First-principles data

At the rev-vdW-DF2 level, Co(iPr-amd)2 adsorbed on Co/Si-terminated CoSi(100) precovered with 3.8 I per nm² (1.56 nm² cell, iPr-amd: N,N'-diisopropylacetamidinate) (remark: the search may have missed a lower arrangement of the layer) shows a shortest H–Co bond length between adsorbate and surface of 1.83 Å, an internal Co-C bond length of the adsorbate of 2.36 Å, a length of the longest C-C bond within the adsorbed species of 1.54 Å, an internal Co-N bond length of the adsorbate of 1.90 Å and a r_max(C–N), adsorbate-internal bonds of 1.46 Å.